Simulation summary

Compound	Symmetry	Case	Theory	Remark	Result	measured
SrGa2Al6	#123	substitutional Ni on the Al site (Ni_Al) (site 2 of 3), substitution level 1/24	MS0	doubtful	N(E) within ~0.4 eV of E_F 0.389 states/eV per atom	-
HfAuAl	#187	-	HSE06 hybrid DFT	-	N(E) within ~0.2 eV of E_F 0.337 states/eV per atom; average band velocity magnitude at E_F 7.145 10⁵ m/s	-
Ru7Rh2Pt	#187	-	HSE06 hybrid DFT	-	formation energy from the elements 0.0 eV/atom	-
VS2	#64	two-dimensional crystal, 3-layer stack	mBEEF	doubtful	E_vac − E_VBM 6.0 eV	-
YScSe2	#160	(11-20) face, film thickness 7.6 Å	r²SCAN+SOC	-	WF 3.2 eV	-
Al2B4N5As	#146	neutral B self-interstitial (B_i), 48 atoms per supercell, pure elements as reference	PET-OMat-S (machine-learned potential)	-	defect formation energy 2.0 eV	-
Sr2SnO4	Cmce	(110) surface, 10.4 Å film	rigid-ion Morse (force field)	-	surface energy γ 1.4 J/m^2	-
RuPt12Pd3	P4/mmm	-	OFR2	-	N(E) within ~0.4 eV of E_F 1.502 states/eV per atom	-
Ag9Cu	#47	(110) face, film thickness 9.3 Å	PET-OMat-S (machine-learned potential)	-	surface energy γ 0.7 J/m^2	-
Rb2WF4Cl2	C2/m	(010) surface, 9.2 Å film	GGA-PBEsol	-	N(E) within ~0.2 eV of E_F 1.206 states/eV per atom	-
SrAl2Ge2O8	P-3	-	SevenNet-l3i5 (machine-learned potential)	-	elastic constant C44 27.32 GPa; ν_H 0.313; longitudinal sound velocity v_l (polycrystalline) 6.014 km/s; polycrystalline shear wave velocity 3.140 km/s; Debye temperature (elastic) 423.1 K	-
Nb5Te4	#87	substitutional Al on the Nb site (Al_Nb) (7-fold site), doped with 20% aluminum	r2SCAN meta-GGA	-	N(E) within ~0.4 eV of E_F 0.509 states/eV per atom	-
MnTeMoO6	-	substitutional S on the O site (S_O) (3-fold site) in a sheet, substitution level 1/24	GGA-PBEsol	not the ground state; doubtful	electron affinity 4.9 eV	-
Ba4Mg4Bi2SbAsH4	#6	-	GGA-PBEsol	-	bulk modulus B 34 GPa	-
YAgAl	#157	neutral Al self-interstitial (Al_i), 54 atoms per supercell, pure elements as reference	HSE06 hybrid DFT	doubtful: it includes the strain energy of another functional's geometry	defect formation energy 1.6 eV	-
IrCo14Pt	#123	neutral Co vacancy (V_Co) (site 1 of 5), 32 atoms per supercell, pure elements as reference	r2SCAN meta-GGA	doubtful: it includes the strain energy of another functional's geometry	defect formation energy 1.6 eV	-
Sb2AsS2	#12	-	rVV10	-	N(E) within ~0.4 eV of E_F 0.041 states/eV per atom	-
ZrNb2CrC4	#160	(11-20) face, film thickness 6.3 Å	PET-OMat-S (machine-learned potential)	-	surface energy γ 2.5 J/m^2	-
Sr2MgAg	P4/mmm	(110) surface, 11.1 Å film	GGA-PBEsol	-	WF 2.7 eV	-
HfZrS3Se	#12	two-dimensional crystal, 3-layer stack	DFT-LDA	-	electron affinity 5.7 eV	-
KIrSe2	R-3m	-	N12-SX	-	CBM effective mass 0.34 m_0	-
V3Si2	#127	(100) face, film thickness 6.3 Å	GGA-PBEsol	-	WF 4.6 eV	-
MgRu2Ge2	#139	substitutional Pb on the Mg site (Pb_Mg), substitution level 1/5	r2SCAN meta-GGA	-	N(E) within ~0.4 eV of E_F 0.366 states/eV per atom	-
Pb3O4	P42/mbc	Te substituting for Pb (3-fold site), 1 in 12	DD-r²SCANH	-	calculated widest gap in the density of states around E_F 2.481 eV; calculated energy gap between occupied and unoccupied states 2.481 eV	Pb3O4 (P42/mbc): band gap = 2.1 eV (n-type)